First-principles data

InGaZnO₄ in a low-density amorphous state at 4.75 g/cm³, H atom (neighbours Ga at 1.53 Å (which has 3 O); nearest O at 2.75 and 2.85 Å) at an O vacancy holding one H (charge -1; as H on metal; the missing O was bonded to 1 In, 1 Ga and 1 Zn; nearest metals In at 2.0 Å, Zn at 2.0 Å, Ga at 2.0 Å, Ga at 3.0 Å and Zn at 3.7 Å)
functional: LAK on r²SCAN geometries
remark: such values missed their lab check, which had only other elements; a learned potential made the glass; it may ionize in a larger cell; metals trap two of the electrons, and in HSE06 such forms are almost never as stable as charge +1
NQCC C_Q for ²H: 0.087 MHz
quadrupolar asymmetry parameter ηQ: 0.06

m-zirconium dioxide, Feᵢ defect
functional: r²SCAN with HSE06 band edges
remark: a lower state may be missing; a further charge may be stable
most positive thermodynamically stable charge state: 4 e

OH-terminated amorphous HfO₂ (6.7 OH nm⁻²), reaction PH2(tBu) → PH(tBu)* + H* (PH2(tBu) = (tert-butyl)phosphine), lateral cell area: 1.19 nm²
functional: HSE06-D3(BJ)//r²SCAN+rVV10
remark: not checked against measurements; one patch of a glass that a learned potential made
reaction energy before product desorption, relative to the separated reactants: 0.54 eV

one Sb interstitial in FSG (SiOF) with 7% F, charge state q = -1, lowest-energy site per supercell, averaged over supercells
functional: r²SCAN
remark: the glass is a bond-switching model
QB(Sb): 0.19 e
spin moment of the whole cell (N↑ − N↓): 0.7 Bohr magnetons

CH₃CHCHC/Al₃Sc(111) with mixed Al/Sc termination
functional: rev-vdW-DF2
remark: this method missed its lab check
formation energy relative to CH₄(g) and H₂(g): 3.87 eV

wurtzite-type GaN with zinc substituted on 8.33% and zirconium on 8.33% of the cation sites, (0001) film, -2% epitaxial strain, one Ga₄₀Zn₄Zr₄N₄₈ SQS supercell, single-domain state
functional: r²SCAN
remark: not checked against measurements
piezoelectric stress constant e33: 0.78 C m⁻²
piezoelectric stress constant e31: -0.65 C m⁻²
piezoelectric stress constant e15: -0.40 C m⁻²
thin-film piezoelectric stress constant e31,f (clamped): -0.89 C m⁻²

lone rhodium adatom at an A step on Rh(111) whose edge has zinc in every second site
functional: transition-state theory on RPBE with PBEsol's prefactor
remark: the same calculation in r2SCAN+rVV10 missed its lab check on barriers; the added element's arrangement is assumed
edge-diffusion jump rate per path along the base of the step at 25 °C: 0.95 s⁻¹
edge-diffusion jump rate per path along the base of the step at 100 °C: 340 s⁻¹
edge-diffusion jump rate per path along the base of the step at 250 °C: 280000 s⁻¹
edge-diffusion jump rate per path along the base of the step at 400 °C: 1.2e+07 s⁻¹

2H-tungsten disulphide, Br_S defect
functional: HSE
remark: this method missed its lab check
trap level Et − Ev (+/0): 1.09 eV
trap depth Ec − Et (+/0): 0.50 eV

third transition state in the aqueous cleavage of the Si-N bond of SiF2-NH in the ring SiF2NH(SiH2NH)2 (a cluster model of silicon nitride) by OH⁻, 3 further explicit waters, etchant at 1 mol/L, associative path; at this point: Si-N breaks and H transfer
functional: ωB97M-V/SMD//B3LYP-D4
Wiberg bond order (WBO) of the silicon–nitrogen bond to the leaving group: 0.32
IAO charge on the central Si atom: 1.87 e
intrinsic atomic orbital (IAO) charge of the departing nitrogen: -0.97 e

β-Si₃N₄(0001) surface with 6.0 NH₂/nm² and 6.0 NH/nm², reaction N-AlEt2* + NH3 → N-AlEt(NH2)* + C2H6 (co-reactant's ligand exchange; following N-H* + AlEt3 → N-AlEt2* + C2H6; the grafted Al is bonded to one N and two NH2 of the surface), 1.50 nm² slab cell
functional: ωB97M-V//r²SCAN+rVV10
remark: not checked against measurements
adsorption energy prior to reaction, negative for binding: -0.34 eV
reaction energy after desorption of the gaseous product, relative to the separated reactants: -0.96 eV
energy of reaction from isolated reactants to isolated products, at the best site identified: -1.17 eV
E_rxn with the gaseous product still adsorbed, relative to the separated reactants: -1.22 eV
energy needed to release the adsorbed product into the gas phase: 0.26 eV

Ni_5 on β-Mo₂N-structured tetragonal W₂N(001), bare surface
functional: GGA-PBEsol
remark: the surface is metastable, as it has a lower form; the same calculation in r2SCAN+rVV10 missed its lab check; reactions weren't searched for, so a lower one may exist
energy of the surface-bond-breaking configuration relative to the lowest-energy intact configuration: -1.91 eV

gaseous triisopropoxyborane (B(OiPr)3), O atom (bonded to B and C; one of 3 alike), one molecule in free space
functional: RPBE ΔSCF on r²SCAN+rVV10 geometries
vacuum-referenced O 1s core-level binding energy calibrated against one experimental peak: 537.52 eV
O 1s chemical shift referenced to the oxygen atom bonded to 2 H in the free H₂O molecule: -2.38 eV